DFT results

Crystal  Symmetry  Functional  Remark  Mean hole effective mass m_h* [mₑ]  lab value
lead cobalt tungstate  No. 12  r2SCAN+rVV10, without spin-orbit coupling, averaged at 300 K, over all directions  -  5.88  -
olivine-type cadmium orthogermanate  No. 62  r2SCAN+rVV10, averaged at 300 K  -  2.29  -
MgHgO2  No. 166  r2SCAN, averaged at 300 K, over all directions  -  2.13  -
wurtzite GaN  P63mc  r2SCAN+rVV10, without spin-orbit coupling, averaged at 300 K, over all directions  -  1.50  hole mass = 0.8 m_e (wurtzite, approximate)
MgHgZn2S4  I-42m  r2SCAN, averaged at 300 K, over all directions  -  0.91  -
K2Nb3F9  No. 12  r2SCAN+rVV10, averaged at 300 K  or more  50.00  -
strontium selenite  No. 11  r2SCAN, averaged at 300 K, over all directions  -  2.25  -
Cd4ZnS5  No. 160  r2SCAN, averaged at 300 K, over all directions  -  1.03  -